DFT results

We ran PBEsol on silicon carbide (Amm2, orthorhombic) ((001) biaxial strain, ε_∥ = +3%, ε_⊥ = 0) and found that its mean nearest-neighbor separation is 1.820 Å, its shortest C–neighbor distance in the first coordination shell is 1.667 Å and its maximum distance from C to its first-shell neighbors is 1.925 Å.
We ran r²SCAN on V2PbNaF9 (C2/c, monoclinic) and found that its largest local spin magnetic moment μ_spin is 1.890 μ_B.
When a sheet of Al2SeS (+0.75% biaxial strain in its plane) is calculated with MACE-MPA-0 (machine-learned potential), the strain energy E_s is 1.030 meV per atom and the average in-plane stress (tensile positive) is 0.730 N/m.
We ran PBEsol on K2NaAlF6 (Fm-3m) (+3% biaxial strain in the (110) plane, other dimensions held) and found that its strain energy E_s is 6.368 meV per atom and its mean in-plane stress (negative in compression) is 2.927 GPa.
We ran HSE06 on WNb4CN4 (P3m1, trigonal) and found that its calculated E_g is 0.00 eV.
When HgSiN2 (P-6m2, hexagonal) is calculated with vdW-DF, the min. optical phonon freq. at Γ (imag. as negative) is -191.6 1/cm.
When L12 FeNi3 (Pm-3m) (+1.5% uniaxial strain along [111], other dimensions held) is calculated with PBE, the net magnetic moment μ is 1.19 μB per atom. When unstrained Fe0.25Ni0.75 (Pm-3m) is measured, the saturation moment per atom is 1.22 μB (single crystal, 300 K, atomically ordered, volume magnetization).
When MgMnOS (Cm, monoclinic) is calculated with MACE-MPA-0 (machine-learned potential), the mean atomic volume is 16.5 Å³/atom.
When Sn3SSeTe (P3m1, trigonal) is calculated with LDA, the mean atomic volume is 26.0 Å³/atom.
When Mg2CeCu9 (P63/mmc) (-3% biaxial strain in the (11-20) plane) is calculated with LDA, the out-of-plane strain ε_⊥ for the (11-20) orientation is 3.022 %.
When CoIrRuW (Pmmm, orthorhombic) (in the NbRuIrCo lattice) is calculated with PBE, the average DOS within approximately ±0.2 eV of the Fermi level is 0.544 states/eV per atom, the mean Fermi speed is 4.571 10⁵ m/s and the largest local spin magnetic moment μ_spin is 0.000 μ_B.
When Ru2MoSi6 (Immm) is calculated with PBE, the mean atomic volume is 13.5 Å³/atom.